crystal, space group, case, functional, calculated band-gap energy [eV]
Cs₂PbSnI₅Br, No. 47, -, HSE03, 0.94
Pb3C2Ge, P3m1, "(11-20) surface, 5.9 Å film", PBEsol, 0.00
magnesium zinc sulfide (Mg₂ZnS₃), No. 164, "(11-20) surface plane, t_film = 9.1 Å", HSE06@PBE, 2.05
Sc₂ZnAl intermetallic, No. 225, "(110) surface plane, t_film = 9.4 Å", BLYP, 0.00